First-principles data

Formula; Symmetry; System; Theory; Remark; Equilibrium E_a for Ni-vacancy-assisted diffusion from the ground-state site, Ni-rich [eV]; Equilibrium E_a for Al-vacancy-assisted diffusion from the ground-state site, Ni-rich [eV]; Equilibrium E_a for Ni-vacancy-assisted diffusion from the ground-state site, Al-rich [eV]; Equilibrium E_a for Al-vacancy-assisted diffusion from the ground-state site, Al-rich [eV]
NiAl; Pm-3m; dissolved Ge, rich limits set by the pure elements or spontaneous vacancies, ignoring other compounds; RPBE on r2SCAN geometries; "the same calculation in r2SCAN missed its lab check; this route is in doubt"; 5.85; 2.34; 2.73; 3.39